First-principles data

indium aluminum phosphide In3Al2P5 (Cm), (010) surface plane, t_film = 4.0 Å by HSEsol -> electron affinity (EA) 3.49 eV
Y-Rh-Au compound Y4Rh3Au (P4/mmm), neutral Y-on-Rh antisite (site 2 of 2), relative to the pure elements, supercell of 32 atoms by HSE06 hybrid DFT (remark: doubtful: it includes the strain energy of another functional's geometry) -> defect formation enthalpy ΔH_f 3.92 eV
Sc-Pd-In compound Sc3Pd2In3 (P-62m) by r2SCAN meta-GGA -> unit-cell parameter a 7.432 Å, lattice constant c 3.395 Å, density 7.078 g/cc, mean nearest-neighbor separation 2.841 Å, shortest nearest-neighbor distance 2.804 Å
Ta-Al compound Ta5Al3 (Cmmm), In substitutional on Al (next to 4 Al and 8 Ta), 1/12 substitution by GAM -> energy of substitution 1.15 eV
Sc-Pd-Ag compound Sc4Pd2Ag (R-3m), (0001) surface plane, t_film = 14.8 Å by HSE06 hybrid DFT -> computed band gap 0.00 eV
CMgN2 (R-3m), As substitutional on C, 1/8 substitution by HSEsol -> computed largest spacing between adjacent energy levels near the Fermi level 1.476 eV, computed energy gap between occupied and unoccupied states 1.476 eV, net spin magnetic moment per cell 1 μB, maximum atom-resolved spin moment 0.238 μB
perovskite LuGaO3 (Pnma), (100) surface, 11.0 Å film by DFT-LDA -> electron affinity (EA) 4.06 eV
Hf-Mo-Zn compound Hf2MoZn2 (Cmmm), (100) surface plane, t_film = 7.3 Å by r²SCAN+SOC -> computed band gap 0.00 eV
Ta-Ru-Al compound Ta2Ru3Al (P4/mmm) by GGA-PBEsol -> cell volume per atom 14.7 Å³ per atom
lanthanum ruthenium telluride La5RuTe4 (I4/m) by PET-OMAD-S (machine-learned potential) -> Hill-averaged shear modulus G_H 22.47 GPa, Hill Young's modulus E_H 59.02 GPa, single-crystal elastic constant C11 113.5 GPa, single-crystal elastic constant C12 35.20 GPa, single-crystal elastic constant C13 12.96 GPa, single-crystal elastic constant C33 125.6 GPa
silver thallium oxide AgTlO2 (R-3m), (11-20) surface plane, t_film = 12.0 Å by r2SCAN meta-GGA -> E_vac − E_VBM 5.29 eV
rubidium thorium silver selenide Rb2ThAg2Se4 (C2/m), Sb substitutional on Se (4-fold site), dopant: Sb, 12.5% by MS0 -> computed energy gap between occupied and unoccupied states 0.000 eV
Al3As3GaSb (Cm) by r2SCAN meta-GGA -> average electron effective mass 0.18 mₑ
Pb3SSe2 (Cmcm) by mBJ -> average electron effective mass 0.12 mₑ
Ti-Ir compound TiIr2 (C2/m), Pt substitutional on Ir (next to 7 Ir and 5 Ti), 1/24 substitution by HSE03 -> density of states N(E) averaged over approximately E_F ± 0.4 eV 0.415 states/eV per atom
Ti-Zn-Bi compound Ti6ZnBi (P-6m2), neutral Ti monovacancy (site 1 of 2), relative to the pure elements, supercell of 24 atoms by HSE06 hybrid DFT (remark: doubtful: it includes the strain energy of another functional's geometry) -> defect formation enthalpy ΔH_f 1.41 eV
rubidium yttrium scandium sulfide Rb2YScS4 (P-3m1), (11-20) surface plane, t_film = 9.8 Å by HISS -> computed band gap 3.41 eV
Y2NiGe2 (C2/m) by GGA-PBEsol -> cell volume per atom 19.2 Å³ per atom
Al2Ga2Pd3Sr2Zn (I2_12_12_1) by r²SCAN+SOC (remark: doubtful: it includes the strain energy of another functional's geometry) -> mixing energy relative to Sr2Pd3ZnGa4 and Sr2Pd3ZnAl4 in the P-4m2 structure 0.897 meV per atom
BaAgCrTe3 (P21/m), (010) surface, 8.5 Å film by GGA-PBEsol -> magnetization M 0.50 Bohr magnetons per atom
Rh-Ni-Cu-Al compound RhNi4CuAl6 (Amm2), neutral H at an interstitial site, relative to the pure elements, supercell of 24 atoms by optB86b-vdW (remark: doubtful: it includes the strain energy of another functional's geometry) -> defect formation enthalpy ΔH_f 0.85 eV
Sc-Cr-Co compound Sc2CrCo3 (C2/m) by PBEsol+DMFT -> computed band gap 0.00 eV
HfPt9Zn2 (P4/mmm), neutral Hf-on-Zn antisite, 24-atom cell, from the pure elements by GGA-PBEsol -> defect formation enthalpy ΔH_f -3.13 eV
barium iridium oxide Ba2Ir3O9 (I23), B substitutional on O (site 2 of 2), 1/18 substitution by r2SCAN meta-GGA -> mean distance between the dopant and its 2 nearest neighbours 1.863 Å, ΔV/V (per-atom volumes) 1.495 %
Nb-Mo compound Nb8Mo (I4/mmm), (110) surface plane, t_film = 13.8 Å by PET-MAD-S 1.6 (machine-learned potential) -> surface formation energy 2.18 J/m^2
Lu-Sn compound Lu5Sn3 (P6_3/mcm), Ti substitutional on Lu (8-fold site), dopant: Ti, 10% by r2SCAN meta-GGA (remark: doubtful) -> net spin magnetic moment per cell 2.486 μB, maximum atom-resolved spin moment 1.246 μB
Rb2S4SeTe (P1) by r2SCAN meta-GGA -> total (electronic + ionic) dielectric constant 22.4
InSSb3Te5 (Cm), two-dimensional crystal, 2-layer by r²SCAN+D3(BJ) -> mean nearest-neighbor separation 2.863 Å, out-of-plane distance between the outermost atoms 17.33 Å, average interlayer spacing 10.16 Å
palladium silicide Pd5Si (Cmcm) by HSE06 hybrid DFT -> density of states N(E) averaged over approximately E_F ± 0.4 eV 0.450 states/eV per atom
Cu-Sn compound Cu3Sn (P6_3/mmc), Ni substitutional on Cu, 1/18 substitution by r2SCAN meta-GGA -> unit-cell parameter a 5.497 Å, lattice constant c 4.262 Å, mean distance between the dopant and its 12 nearest neighbours 2.679 Å, ΔV/V (per-atom volumes) -0.667 %
Mg-Au compound Mg3Au (P6_3cm), In substitutional on Au, 1/6 substitution by PET-OMat-S (machine-learned potential) -> energy of substitution 1.43 eV
silver cadmium aluminum oxide AgCd2AlO4 (I-42m), (100) surface plane, t_film = 12.6 Å by SG4 (remark: doubtful: the gap is so narrow that the bands may be crossed or inverted) -> computed direct band gap 0.149 eV